Calculated properties

Task: estimate the DFT-LDA result for N_O (next to 4 Mg and 2 Zn) in ordered Mg₀.₇₅Zn₀.₂₅O (Pm3̄m) (doped with 12.5% nitrogen) (remark: doubtful).
Answer: net spin magnetic moment per cell 0.265 μB and largest local spin magnetic moment μ_spin 0.061 μB

Q: What does PBE0@PBE give for an atomically thin sheet of ordered GeTe₀.₅Se₀.₅ (Pmc2₁) (1 monolayer)?
A: The calculated bandgap energy is 1.8 eV.